compound & space group & case & functional & remark & result \\
\hline
YC & C2/m & (010) surface plane, film thickness 7.0 Å & DFT-HSE06 & doubtful: it includes the strain energy of another functional's geometry & surface energy 1.4 J/m2 \\
WPdNi$_{2}$Ge$_{2}$ & P4mm & neutral $\mathrm{B_{i}}$, supercell of 24 atoms & optB86b-vdW & - & electronic density of states near the Fermi level (within about 0.4 eV) 0.645 states/eV per atom \\
PtCu$_{2}$Al$_{2}$ & P3m1 & (11$\bar{2}$0) surface plane, film thickness 8.1 Å & DFT-r2SCAN & - & surface energy 1.5 J/m2 \\
Ti6V7 & R-3m & neutral Ti vacancy (15-fold site), 52-atom cell & r2SCAN+D3(BJ) & - & electronic density of states near the Fermi level (within about 0.4 eV) 1.617 states/eV per atom \\
MoVC2 & - & (10-10) film, about 10 Å thick, with Ge for the outermost C & HISS & - & calculated band-gap energy 0.0 eV \\
YSiTe3 & - & sheet & DFT-r2SCAN & - & conduction band minimum below the vacuum level 4.6 eV \\
Ba$_{3}$In$_{3}$Ga$_{2}$ & P6$_{3}$/mmc & - & HISS & - & electronic density of states near the Fermi level (within about 0.4 eV) 0.396 states/eV per atom \\
Ca$_{3}$AuAl$_{3}$Ge$_{2}$ & P31m & neutral $\mathrm{B_{i}}$, supercell of 27 atoms & DFT-r2SCAN & - & displacement d$_{max}$ of the most displaced host atom 0.792 Å \\
AuCu$_{4}$ & I4/m & - & r2SCAN-L & - & electronic density of states near the Fermi level (within about 0.2 eV) 0.292 states/eV per atom \\
Mg2Cd4SeTe5 & P3m1 & - & DFT (LDA) & - & calculated largest gap near E$_{F}$ 0.459 eV; calculated E$_{gap}$ (HOMO-LUMO) 0.459 eV \\
Au2Cu2Sn3Bi & P3m1 & - & DFT-PBEsol & - & V/N 21 Å3/atom \\
BaNiSb & P2$_{1}$3 & (110) surface plane, film thickness 9.7 Å & HSEsol & doubtful: it includes the strain energy of another functional's geometry & surface energy 0.7 J/m2 \\